Calculated properties

Calculations on ZrCr2 (Fd-3m) (on the lattice of TaCr2) with PBEsol yield a net spin moment of 0.0 μB per atom.

Calculations on CdVBr<sub>4</sub> (C2/m, No. 12) with r2SCAN0 yield a net spin moment of 0.5 μB per atom.

With r2SCAN, we obtain for Mn3ZnC (Pm-3m) (+1.2% biaxial strain in the (110) plane) a net spin moment of 2.0 μB per atom. Experiment gives unstrained Mn3ZnC (perovskite, Pm-3m) a saturation moment per atom of 0.948 μB (printed per Mn atom).

Calculations on Tl<sub>2</sub>VF<sub>4</sub> (I4/mmm, No. 139) (under biaxial strain of +1.6% in the (001) plane) with LDA yield a net spin moment of 0.4 μB per atom.

Calculations on RuMnCo<sub>2</sub>Sc<sub>2</sub>Ge<sub>4</sub> (C222, No. 21) with SCAN (remark: not the ground state) yield a net spin moment of 0.4 μB per atom.

With optB86b-vdW, we obtain for FeVSb (P6<sub>3</sub>/mmc, No. 194) (under uniaxial strain of -1.5% in the [1-100] direction) (remark: doubtful) a net spin moment of 0.1 μB per atom.

Calculations on RuPbTeO<sub>6</sub> (P312, No. 149) with PBEsol yield a net spin moment of 0.2 μB per atom.

With r2SCAN, we obtain for Ni<sub>5</sub>Ge (Cmmm, No. 65) (same cell size and shape as Ni<sub>5</sub>Si) a net spin moment of 0.3 μB per atom.

With r2SCAN+rVV10, we obtain for NiGeO<sub>3</sub> (R-3, No. 148) a net spin moment of 0.4 μB per atom.

With PBEsol+U, we obtain for Ga<sub>2</sub>Ir<sub>2</sub>Gd (I4/mmm, No. 139) (under uniaxial strain of +2% in the [001] direction) a net spin moment of 1.4 μB per atom.

Calculations on OsFrF<sub>6</sub> (R-3m, No. 166) (under biaxial strain of -2% in the (10-10) plane) with HSE06 yield a net spin moment of 0.4 μB per atom.

Calculations on VMgO<sub>3</sub> (Cmcm, No. 63) (uniaxial [001] strain of -3%, laterally clamped) with AM05 yield a net spin moment of 0.2 μB per atom.